Simulation summary

With MACE-MPA-0 (machine-learned potential), we obtain for Y3PS2 (C2/m) (Immm order) a cell volume per atom of 21.8 Å3/atom.
With PET-OMat-S (machine-learned potential), we obtain for hexagonal TiCr2AlC2 (P6_3/mmc) a B0 of 156 GPa.